Simulation summary

Calculations on Sr3PtAlIn2Sn2 (No. 38) with LDA (remark: doubtful: it includes the strain energy of another functional's geometry) yield an alloy formation enthalpy from the P-62m parent compounds Sr3PtIn3Sn2 and Sr3PtAl3Sn2 of -3.096 meV/atom.